Computed values

Formula & Space group & Theory & Remark & Mixing energy relative to CsKCl2 and NaKCl2 in the Cmcm structure [meV/atom] \\
\hline
CsNaK2Cl4 & Amm2 & LDA & doubtful: it includes the strain energy of another functional's geometry & 40.27 \\